Simulation summary

Ba2SrHf2O7 [I4/mmm]; WC (remark: doubtful); direction-averaged hole mass mh (harmonic mean): 1.440 mₑ
HfThCl8 [I-4m2, tetragonal], +1.5% isotropic strain within the (110) plane; DFT (PBEsol); strain energy: 1.749 meV per atom; average in-plane normal stress (+ tensile, − compressive): 0.745 GPa
KInC2O6 [R-3, rhombohedral], +0.8% isotropic strain within the (0001) plane; HISS; atomic volume: 13.2 Å³/atom
NiAuSn [I4/mmm, tetragonal], +1.5% [100] uniaxial strain; DFT (PBEsol); atomic volume: 17.0 Å³/atom
MgLiTe2 [Amm2]; DFT (r2SCAN); enthalpy of formation: -0.77 eV per atom
Ti4NbC4 [I4/m, tetragonal]; DFT (r2SCAN) (remark: without LO-TO splitting); highest-frequency Γ mode without LO–TO splitting: 671 cm-1
HfPbO4 [P-421m, tetragonal]; DFT (r2SCAN); mass per unit volume: 9.353 g/cc; mean nearest-neighbour distance: 2.098 angstrom; a: 4.893 angstrom; c-axis lattice parameter: 6.671 angstrom; mean distance between the lead site and the 6 closest atoms: 2.177 angstrom
Sn3Se4 [Pbam, orthorhombic]; DFT (PBEsol); computed band gap Eg: 0.00 eV
gamma-Ge3N4 [Fd-3m], at 5 GPa; MACE-MPA-0 (machine-learned potential); atomic volume: 10.0 Å³/atom
MgSc2GeO6 [P-3m1, trigonal], -1.6% isotropic strain within the (0001) plane; DFT (PBEsol); lowest zone-center optical phonon frequency (negative if imaginary): 31.38 cm-1
Cu2CdGeTe4 [I-42m, tetragonal]; hybrid DFT (HSE06); computed band gap Eg: 0.67 eV
BaGa2H6 [R3m, rhombohedral]; r2SCAN+rVV10; enthalpy of formation: -0.15 eV per atom
Ga4NAs3 [Amm2]; DFT (r2SCAN); lowest zone-center optical phonon frequency (negative if imaginary): 59.70 cm-1
ordered KTa0.5Nb0.5O3 [R3m, rhombohedral]; DFT (PBEsol); Hill-averaged shear modulus GH: 55.16 GPa; E_Hill: 148.2 GPa; C11: 270.9 GPa; C12: 117.0 GPa; C13: 92.79 GPa
In4Al2NAs5 [Pm, monoclinic]; DFT (PBEsol); lowest zone-center optical phonon frequency (negative if imaginary): 37.97 cm-1
LaPtIn3 [I4mm, tetragonal], -1% isotropic strain within the (001) plane; PET-OMAD-S (machine-learned potential) (remark: without LO-TO splitting); highest-frequency Γ mode without LO–TO splitting: 190 cm-1